First-principles data

hexagonal UHg<sub>2</sub> in P6/mmm, no. 191 by GGA-PBEsol -> density of states within about 0.2 eV of the Fermi energy 1.450 states/eV per atom, average Fermi velocity 1.920 10⁵ m/s, electron spin polarization in an energy window around E<sub>F</sub> 64.07 %, largest local magnetic moment (spin contribution) 2.573 Bohr magnetons
rhombohedral Hf<sub>2</sub>GaN in R-3m, no. 166, -1.5% uniaxial strain parallel to [11-20] by r²SCAN -> density of states within about 0.2 eV of the Fermi energy 0.335 states/eV per atom, average Fermi velocity 5.614 10⁵ m/s, E(ε) − E(0) 2.828 meV/atom, longitudinal stress in uniaxial tension (+) or compression (−) -3.832 GPa